We ran r²SCAN on TbPt₂In (P6₃/mmc, #194) and found that its unscreened Drude ħω_p is 4.78 eV, its minimum unscreened ħω_p over polarizations is 4.23 eV, its lowest plasmon energy is 12.55 eV, its LSPR quality factor −ε′/ε″ (λ = 633 nm) is 0.30, its solar absorptance αs (opaque) is 39 % and its VLT (10 nm film) is 34 %.